Calculated properties

Q: What does HSE06@PBE give for the (010) surface of monoclinic CdHgZnTe3 (Cm, no. 8) (t_film = 6.9 Å)?
A: The calculated band gap is 1.90 eV.

Q: What does HSE06@PBE give for the (100) surface of beta-InGaO3 (t_film = 19.0 Å) (remark: doubtful: differences from other cells or methods may come from unequal k-meshes, smearings or other settings)?
A: The calculated band gap is 3.36 eV.
As measured, bulk InGaO3 (β-Ga2O3 type, C2/m) has a band gap of 3.3 eV (approximate).

Task: estimate the r2SCAN result for RbNa2BO3 (Pmmn).
Answer: calculated band gap 3.58 eV

Task: estimate the GW (G0W0@PBE) result for monoclinic W3MoSeS5Te2 (Pm, no. 6).
Answer: calculated band gap 1.07 eV